Simulation summary

* dissociation of aqueous [MoO2(H3SiO4)2(H2O)2] into [MoO2(H3SiO4)2(OH)]⁻, H⁺ and H2O, ligand, in any protonation state: silicate: r²SCAN-D4/SMD//B3LYP-D4 with no outer waters and a literature proton hydration energy (remark: the same calculation in ωB97M-V/SMD missed its lab check; the method's mean absolute error on like measurements is 4.0 log units) acid dissociation exponent at 25 °C 3.0
* the reaction CH3NCH2* → CH3NCH* + H* on Si-terminated TiSi(210) (axes b < c < a): optB88-vdW//rev-vdW-DF2 (remark: not checked against measurements) surface reaction energy ΔE, each adsorbate in its own cell 0.21 eV
* α-cristobalite SiO2(101) with 4.9 F per nm², ligand transfer F* + SiCl3(CH3) → Cl* + SiFCl2(CH3), which hands Cl to a top Si atom (originally bonded to 3 O and 1 F), 1.63 nm² cell: transition-state theory on rev-vdW-DF2//r²SCAN+rVV10 (remark: r2SCAN+rVV10 missed its lab check on barriers) log10(rate/s⁻¹) per free site, from the gas at 1 Torr and 150 °C -20.0, log10(rate/s⁻¹) per free site, from the gas at 1 Torr and 250 °C -16.1, log10(rate/s⁻¹) per free site, from the gas at 1 Torr and 350 °C -13.4, log10(k/s⁻¹) from the adsorbed state at 150 °C -11.8, log10(k/s⁻¹) from the adsorbed state at 250 °C -7.3, log10(k/s⁻¹) from the adsorbed state at 350 °C -4.3
* hydroxylated monoclinic HfO2(-111) slab carrying 2.3 bridging and 2.3 terminal OH groups per square nanometer, band of the C-F stretch of CF bonded to C and two F (mixed with the skeletal bend at C bonded to C and three F; one mode per cell) at the reacting site after the step OH* + CF3COOH → O2CCF3* + H2O, lateral cell size 1.3 nm²: r²SCAN+rVV10 (remark: the product may have lower forms) mean internuclear distance r of the bonds taking part in the stretch 1.337 Å, Cartesian force constant of the bonded pair projected onto the bond axis 25.6 eV/Å², relative contribution of the named vibration to the band 46 %
* free-standing (112) slab of tetragonal (P42/nmc) ZrO2 with 8 cation layers, top and bottom surfaces each with 3 NH3 added per 37 Å², Miller indices of the 3.6 × 3.6 × 5.2 Å cell: r²SCAN+rVV10 (remark: not checked against measurements) parent-crystal ΔE vs. bulk monoclinic (P21/c) 60.9 meV per cation
* β-Ga2O3 (C2/m), C on O's site next to Mg on Ga's site, in its lowest form at each charge: r2SCAN (remark: the pair may not be bound; its two charges lie on unlike sites or axes; not checked against measurements) trap level Et − Ev (0/-) 2.49 eV, rate of change with pressure of ET − EV for the (0/-1) level 20 meV/GPa, linear pressure coefficient of E_CBM − ε(0/-1) 25 meV/GPa
* gas-phase reaction Cu(Me-amd) → Cu + Me-amd, Me-amd: N,N'-dimethylacetamidinate: RPBE//PBE0-D3(BJ) (remark: not checked against measurements) reaction enthalpy at 298 K 206.0 kJ mol⁻¹
* W in place of one Cu atom 1.8 Å below the Cu(100) surface: rev-vdW-DF2 perpendicular height of tungsten measured from the outermost atoms of the clean surface -1.65 Å, W offset from the lattice site 0.10 Å, shortest d(W–Cu) 2.55 Å, Bader charge on W 0.52 e, maximum host-atom displacement Δr_max 0.13 Å
* thermal ALD of CoSi on Co/Si-terminated CoSi(100) from Co(CO)3(NO), then SiH4, doses: 10 Pa for 2 s then 100 Pa for 10 s, with 5 s purges: a mean-field microkinetic model on RPBE//rev-vdW-DF2 (worse than guessing on published processes) (remark: this model missed its lab check; growth from the precursor alone may be false; the model has no sink for the precursor's carbon, so any that stays limits growth; saturation is unsure, as dense layers rebuild the surface; no growth of CoSi, with solid Si3N4 favoured; that may be false, as this functional puts deposition too far uphill) net Co deposition per ALD cycle at 200 °C 0.14 atoms/nm², net Si deposition per ALD cycle at 200 °C 0.29 atoms/nm²
* defect-pyrochlore CaGeO3, stress-free: LDA (remark: not checked against measurements; the defect-pyrochlore cell's phonons weren't tested) ΔE vs. perovskite 1299.4 meV per formula unit
* clean (100)-oriented TiN surface, reaction [CH3O]* + Ru(EtCp)(dmpd) → dmpd* + [CH3O]Ru(EtCp) (Ru(EtCp)(dmpd) = (2,4-dimethylpentadienyl)(ethylcyclopentadienyl)ruthenium) at a full inhibitor layer of trimethoxy(propyl)silane (bound by Si(nPr)(OMe)3 → SiC5H13O2* + CH3O*; 1.7 per nm²), lateral cell area: 1.78 nm²: optB88-vdW//r²SCAN+rVV10 (remark: not checked against measurements; from a constrained structure, not a true saddle; its electronic state is in doubt) energy barrier with respect to the adsorbed state 5.16 eV
* gaseous Fe(CO)4(SMe2), name: tetracarbonyl(dimethyl sulfide)iron: ωB97X-D3(BJ) vibrational zero-point energy 3.083 eV
* molybdenum (Mo) (Im-3m), Zn_Mo at the 1/2⟨111⟩ screw dislocation, 1/2⟨111⟩ dislocation, line along ⟨111⟩, one defect every 8.1 Å along the dislocation: PBEsol dNN(Zn) at the dislocation core 2.63 Å, net charge of Zn at the dislocation core from Löwdin population analysis 1.04 e, separation between the most favourable binding site and the centre of the dislocation core 1.6 Å, excess Voronoi volume of the lowest-energy site, evaluated in the undecorated dislocation core 3.3 %
* MgAl2Si2 (magnesium aluminum silicide) (P-3m1), relaxed using the r2SCAN functional: PBEsol + Boltzmann transport with a constant mean free path (remark: not checked against measurements) relative resistivity change in a transverse magnetic field (orbital effect, averaged over three axes, B times mean free path of 100 T nm) 2.0 %, relative resistivity change in a transverse magnetic field (orbital effect, averaged over three axes, B times mean free path of 1000 T nm) 76 %, ordinary (orbital) longitudinal magnetoresistance averaged over three axes at a field–mean-free-path product of 100 T nm 0.56 %, ordinary (orbital) longitudinal magnetoresistance averaged over three axes at a field–mean-free-path product of 1000 T nm 9.6 %
* gas-phase dissociation RhMe(CO)2 → RhMe(CO) + CO: r²SCAN-D4//ωB97X-D3(BJ) (remark: not checked against measurements) bond dissociation energy (BDE) at 0 K 1.75 eV
* IGZO (ZnInGaO4) (R3m), W_Ga defect, orientationally averaged, ordered configuration, 1×10²⁰ cm⁻³ defects in the +3 charge state, without scattering by free carriers: r²SCAN + T-matrix and Boltzmann transport (remark: this method missed its lab check on dopants that give free carriers; the defect's scattering is probably a little low; the real, disordered material conducts heat much less well; probably a little high, from the phonon mesh) lattice thermal conductivity reduction at room temperature 29 %, 1/κ_defective − 1/κ_pristine at room temperature 16 m K/kW
* gas-phase reaction OsO3 → OsO2 + O: CCSD(T)//PBE0-D3(BJ) (remark: not checked against measurements; a large T1 diagnostic) DH_298 (bond dissociation enthalpy) 598.9 kJ mol⁻¹
* an extra Cu atom in amorphous LaAlO3, charge 0, mean over cells' lowest sites: DD-PBE0 on r²SCAN geometries (remark: not checked against measurements; a learned potential made the glass; charge or spin leaves the guest in some cells) solution energy (atomic Cu reference) -0.53 eV
* reaction Ru(acac)(CO)2* → Ru(acac)(CO)* + CO* on Ru(10-15), acac: acetylacetonate: r²SCAN+rVV10//rev-vdW-DF2 (remark: the same calculation in rev-vdW-DF2 missed its lab check; the barrier may be too low, as DFT didn't follow the whole path) activation energy from the adsorbed reactant 0.21 eV
* *Ir(CH2CHCH2) → *Ir(CH2CHCH) + *H over Ir(111): r²SCAN+rVV10//rev-vdW-DF2 (remark: this method puts whole depositions too far uphill) surface reaction energy ΔE, each adsorbate in its own cell 0.20 eV
* amorphous InGaZnO_x (In/Ga/Zn molar ratio 3/1/2), O atom (neighbours Zn at 1.98 Å (which has 4 O), In at 2.16 Å (5 O), In at 2.17 Å (6 O), In at 2.59 Å (5 O)), sample 2, generated by quenching, no defect introduced, smeared by 1 eV, energy axis anchored to the peak position measured for ZnO: r²SCAN with half a core hole (remark: such values missed their lab check; a learned potential made the glass) E_onset (O K-edge, σ = 0.25 Mb) 530.88 eV, intensity-weighted mean energy of the O K-edge absorption (528–548 eV) 538.50 eV, O K-edge XANES peak energy (peak 1 of 4) 532.5 eV, hν at the 2nd of 4 O K-edge absorption maxima 534.2 eV, position of the 3rd of 4 oxygen K-edge X-ray absorption peaks 536.8 eV, oxygen K-edge absorption peak energy (4th of 4 peaks) 545.5 eV
* +3.0% in-plane-strained GaN(10-10) with no spectator adsorbates, reaction H* + H* → H2(g) (recombinative desorption) at two bonded surface atoms (Ga-H and N-H), 1.40 nm² slab cell: r²SCAN+rVV10 TS distance between the two H atoms that become bonded 0.93 Å, d(Ga–H) at the TS (bond cleaved) 1.89 Å, d(N–H) at the TS (bond cleaved) 1.56 Å, lower bound on ν‡ (imaginary mode, absolute value) 1143 cm-1
* the aqueous cleavage of the Si-O bond of Si(CH3)(OH)2-OSiH3 (a cluster model of a low-k organosilicate) by F⁻, 3 further explicit waters, etchant at 1 mol/L, associative path: r²SCAN-D4/SMD//B3LYP-D4 (remark: this method missed its lab check) Gibbs energy change ΔG for forming the prereaction complex from the separated reactants at 25 °C 9.0 kJ mol⁻¹, Gibbs free energy of the first transition state (Si-F bond formation) relative to the separated reactants at 25 °C 56.4 kJ mol⁻¹, free energy of the adduct intermediate relative to the isolated reactants at 25 °C 38.8 kJ mol⁻¹, ΔG‡(TS2) with respect to the separated reactants for Si–O bond scission at 25 °C 56.5 kJ mol⁻¹, relative Gibbs energy of the post-reaction complex (25 °C, separated reactants as zero) 17.8 kJ mol⁻¹
* h-BN (P63/mmc), Si on N's site: G0W0 from r²SCAN + r²SCAN+rVV10 relaxation energies (remark: an unsure finite-size correction; may be too deep; the host's gap may be too narrow; not converged with the cell's size; not checked against measurements) trap level Et − Ev (3+/+) 0.62 eV
* amorphous In-Ga oxide (In:Ga = 1:1), O atom (neighbours In at 2.17 Å (which has 6 O), In at 2.18 Å (6 O), In at 2.20 Å (5 O), In at 2.24 Å (4 O); 3.14 Å from the defect) at an O vacancy holding one H (charge -1; as H on metal; the missing O was bonded to 4 In; nearest metals In at 2.1 Å, In at 2.3 Å, In at 2.3 Å, In at 2.6 Å and Ga at 3.1 Å): r²SCAN ΔSCF (remark: not checked against measurements; a learned potential made the glass; it may ionize in a larger cell; metals trap two of the electrons, and in HSE06 such forms are almost never as stable as charge +1; without the cell's charged background, about 0.2 eV higher per unit of positive charge) EB(O 1s) − ⟨EB(O 1s, defect-free film)⟩ 0.01 eV
* gas-phase dissociative ionization e⁻ + BF3(thf) → BF3⁺ + THF + 2 e⁻, thf: tetrahydrofuran: ωB97M-V//ωB97X-D3(BJ) (remark: not checked against measurements) thermodynamic threshold energy at 0 K 15.95 eV
* gaseous GaH2(SMe), name: dihydrido(methanethiolato)gallium: ωB97X-D3(BJ) Hirshfeld atomic charge of Ga 0.38 e, Hirshfeld partial charge of each terminal H ligand at the Ga center -0.12 e, Hirshfeld charge on the methanethiolato ligand -0.14 e
* monocation [Zn(C2H4NO2)(H2O)4]⁺ in water solution, octahedral, singlet, ligand bound by 1 O on N and 1 carbonyl O, protonated at amide N; ligand, in any protonation state: acetohydroxamate: ωB97M-V/SMD//B3LYP-D4 with no outer waters Wiberg bond order from Zn to the ligand's O on N 0.16, Wiberg bond order from Zn to the ligand's carbonyl O 0.13, smallest Zn–O(water) Wiberg bond index (WBI) 0.09, WBI_max(Zn–OH₂) 0.11
* Si3H8* → SiH3SiH2SiH2* + H* on C49 TiSi2(021) (Si-terminated, a < c < b setting): harmonic transition-state theory on optB88-vdW//rev-vdW-DF2 (remark: the same calculation in rev-vdW-DF2 missed its lab check on barriers; the barrier may be too low, as DFT didn't follow the whole path) log10 kb (s⁻¹ per site, unit coverages) at 300 °C 4.8, log10 γ at 300 °C, γ = reaction probability per gas-surface collision -0.1
* gas-phase DEA reaction ZnFI + e⁻ → ZnI + F⁻: PBE0-D3(BJ)//ωB97X-D3(BJ) (remark: not checked against measurements) thermodynamic threshold energy at 0 K 1.70 eV
* Si2CN4 (Aea2), P on Si's site: HSE06 shortest P–N bond length, q = +1 1.61 Å, displacement of P from the lattice site in charge state +1 0.03 Å, shortest P–N bond length, q = -1 1.73 Å, displacement of P from the lattice site in charge state -1 0.47 Å
* Hf0.5Zr0.5O2:Ge (polar orthorhombic, Pca2_1) with Ge on 6.25% of cation sites and 1.56% of O sites vacant, the vacancies uncompensated, cell and ions relaxed to zero stress, single Hf15Zr15Ge2O63 SQS cell: r²SCAN+rVV10 effective coordination number of Ge 4.1, average length of bonds to Ge 1.952 Å, effective coordination number of Hf 6.6, average length of bonds to Hf 2.125 Å, effective coordination number of Zr 6.5, average length of bonds to Zr 2.137 Å